DFT results

At the HSE06 level, TlBa<sub>2</sub>PaO<sub>6</sub> (C2/m) shows a calculated VBM–CBM gap of 3.92 eV.
At the r²SCAN level, Hf<sub>5</sub>O<sub>2</sub> (C2/c) shows a calculated VBM–CBM gap of 0.00 eV.
According to HSE06, FeV(PO<sub>4</sub>)<sub>2</sub> (P1) has a calculated VBM–CBM gap of 1.74 eV.
At the HSE06 level, CaWON<sub>2</sub> (P1) shows a calculated VBM–CBM gap of 1.63 eV.
According to HSE06, MnP<sub>2</sub>S<sub>6</sub> (R3) has a calculated VBM–CBM gap of 1.07 eV.
At the r²SCAN level, CrRu<sub>3</sub> (Imm2) shows a calculated VBM–CBM gap of 0.00 eV.
At the HSE06 level, TiNbO<sub>4</sub> (P2<sub>1</sub>/c) shows a calculated VBM–CBM gap of 0.98 eV.
According to HSE06, ordered RhSb<sub>0.5</sub>As<sub>0.5</sub> (Pmn2<sub>1</sub>) has a calculated VBM–CBM gap of 0.00 eV.